[r²SCAN] LaY3Se4 in Pm-3m: Hill-averaged Poisson ratio = 0.322
[r²SCAN] Al: Hill-averaged Poisson ratio = 0.311, polycrystalline longitudinal elastic wave velocity v_l = 7.194 km s⁻¹, speed of sound (shear waves, polycrystal) = 3.770 km s⁻¹, elastic Debye temperature θ_D = 499.4 K [experiment: Poisson's ratio = 0.345 (fcc), longitudinal speed of sound = 6300 m/s (293 K), transverse speed of sound = 3.04 km/s (approximate), Debye temperature = 394 K (moderate-temperature value)]